Simulation summary

[r²SCAN+rVV10] HNMe2 adsorbed on TiN(111), with a full layer of F in the places of the next N, coverage 1.08 per nm², intact (remark: an idealized termination): net charge of the adsorbed species by Bader partitioning = 0.05 e, work function change upon adsorption = -0.49 eV
[harmonic transition-state theory on rev-vdW-DF2] Pt(C2H5)F5* + H* → PtF5* + C2H6* on Pt(111) (remark: this method missed its lab check on barriers; only an estimate, as no saddle converged): log10 of the site-normalized forward rate constant in s⁻¹ at unit coverages, 200 °C = -5.0, log10 of the site-normalized forward rate constant in s⁻¹ at unit coverages, 300 °C = -1.7, log10 of the site-normalized forward rate constant in s⁻¹ at unit coverages, 400 °C = 0.6, 300 °C reverse rate constant per site at unit coverages, log10(k/s⁻¹) = 0.4
[r²SCAN+rVV10] O-deficient, Mg-doped monoclinic HfO2 (P21/c), 6.25% of cation sites holding Mg and 3.12% of O sites empty for charge neutrality, clamped to the polar phase's (001) plane at -2% biaxial strain, in its own lowest orientation, one quasi-random Hf30Mg2O62 cell: average dynamical charge of Mg, Born (transverse) = 2.23 e, average dynamical charge of Hf, Born (transverse) = 5.06 e, average dynamical charge of O, Born (transverse) = -2.52 e
[r²SCAN ΔSCF on r²SCAN+rVV10 geometries] (111) facet of In2O3 in the bixbyite structure, hydroxylated to 3.4 bridging OH per nm², C atom (in C4H10Ga; bonded to 3 H and C; one of 2 alike) of the adsorbed product of the step O-H* + GaEt3 → O-GaEt2* + C2H6, coverage 0.56 per nm² (remark: its lab check passed, but had no case like this; the product may have lower forms): binding energy E_b of the carbon 1s level with respect to the vacuum level of the surface without adsorbates (calibrated to one measured line) = 288.78 eV
[HSE06-D3(BJ)//r²SCAN+rVV10 with a CCSD(T) cluster correction] amorphous SiO2 surface with 4.1 OH groups per square nanometer, reaction O-H* + O-SiMe(OMe)2* → (O)2SiMe(OMe)* + MeOH (later ligand exchange; following O-H* + SiMe(OMe)3 → O-SiMe(OMe)2* + MeOH; the grafted Si is bonded to one O of the surface), 1.45 nm² cell (remark: not checked against measurements; one patch of a glass that a learned potential made): reaction energy ΔE with the products at infinite separation = 0.67 eV, ΔE to the adsorbed products (before desorption) = 0.34 eV, energy cost of releasing the product molecule from the surface into the gas phase = 0.32 eV
[r²SCAN+rVV10//rev-vdW-DF2] reaction Rh(C2H4)2(Cp)* → Rh(C2H4)2* + (Cp)* on Rh(111) precovered with 1.9 (Cp) per nm², 1.57 nm² cell (remark: the same calculation in rev-vdW-DF2 missed its lab check on clean surfaces' barriers; the energy of spin polarization is rev-vdW-DF2's; the clean surface's value is doubtful; only an estimate, as no saddle converged; the slab's lower magnetic state isn't used): transition-state energy relative to that on the clean surface, both referenced to the gas phase = 0.74 eV
[DD-r²SCAN] 3C-SiC, Zn-on-Si substitution, net spin 3 μB at charge +1 and 2 μB at charge 0: donor level (+1/0) above E_v = 0.49 eV, donor level (+1/0) below E_c = 2.12 eV
[PBEsol on HSE06 geometries] ordered Hf0.5Zr0.5O2 [Pc, no. 7], Mn-on-Hf substitution, polar orthorhombic phase, Hf and Zr in alternate (001) planes, charge -2, spin 5/2, about C1 symmetry, nucleus: Zr with 7 O at 2.06 to 2.26 Å, 3.43 Å from the atom with the most spin (remark: hardly checked against measurements for such a metal; the isotropic part lacks core polarization): ⁹¹Zr anisotropic hyperfine coupling constant b (A∥ = a + 2b) = -0.17 MHz